fluorinated monoclinic HfO2(-111), with 18.3 F per nm², one impact of a neutral 25 eV Xe atom, incident along the normal, on a line that passes 1.14 Å from F 1.0 Å above the top and 1.30 Å from Hf 0.5 Å below the top, slab at 0 K, depths below the host's highest atom, negative above it; r2SCAN molecular dynamics (remark: one trajectory, not a mean); projectile depth position (t = 66.1 fs): -1.04 angstrom; projectile depth position (t = 90.1 fs): -0.71 angstrom; projectile depth position (t = 165.1 fs): -1.32 angstrom; projectile depth position (t = 222.1 fs): -2.49 angstrom; projectile depth position (t = 249.1 fs): -3.11 angstrom; projectile depth position (t = 303.1 fs): -4.38 angstrom
H-passivated 2×1 Si(100) surface with each dimer atom capped by a single H, one impact of a neutral 50 eV Ar atom, incidence at 55° to the normal, projectile path 1.74 Å from H raised 1.4 Å above the top and 0.54 Å from H raised 1.4 Å above the top, 0 K slab, depths from the highest atom of the host, negative above it; r2SCAN molecular dynamics (remark: one trajectory, not a mean); projectile depth position (t = 26.1 fs): -2.02 angstrom; projectile depth position (t = 30.4 fs): -1.68 angstrom; projectile depth position (t = 38.3 fs): -1.16 angstrom; projectile depth position (t = 55.4 fs): -0.69 angstrom; projectile depth position (t = 87.4 fs): -0.40 angstrom; projectile depth position (t = 134.7 fs): -1.99 angstrom
O/Mo(110) (2×1), θ = 0.5 ML, threefold-hollow adsorption, one impact of a neutral 25 eV Xe atom, θi = 0°, aimed at a spot 0.1 Å from the highest-lying Mo atom, trajectory line 1.77 Å from O lying 1.1 Å above the top and 1.78 Å from O lying 1.1 Å above the top, T = 0 K, depth counted down from the host's highest atom, negative above it; r2SCAN molecular dynamics (remark: one trajectory, not a mean); projectile depth position (t = 1.3 fs): -4.59 angstrom; projectile depth position (t = 11.6 fs): -3.97 angstrom; projectile depth position (t = 22.3 fs): -3.32 angstrom; projectile depth position (t = 33.3 fs): -2.67 angstrom; projectile depth position (t = 45.2 fs): -2.03 angstrom; projectile depth position (t = 51 fs): -1.80 angstrom
bare Cu(111), one impact of a neutral 25 eV Kr atom, incident along the normal, aimed at a point 0.1 Å from the highest Cu atom, on a line that passes 0.10 Å from Cu at the top and 1.36 Å from Cu 2.1 Å below the top, slab at 0 K, depths below the host's highest atom, negative above it; r2SCAN molecular dynamics (remark: one trajectory, not a mean); projectile depth position (t = 1.3 fs): -4.10 angstrom; projectile depth position (t = 9.8 fs): -3.45 angstrom; projectile depth position (t = 18.4 fs): -2.80 angstrom; projectile depth position (t = 27.1 fs): -2.15 angstrom; projectile depth position (t = 36.4 fs): -1.52 angstrom; projectile depth position (t = 38.7 fs): -1.40 angstrom